{"formula": "Cs2NaAlBrF5", "sg": "I4mm", "xc": "DFT-LDA", "remark": "doubtful: the cell and its end members may not have kept one structure", "mixing energy relative to Cs₂NaAlF₆ and Cs₂NaAlBr₆ in the Fm3̄m structure [meV atom⁻¹]": 102.5}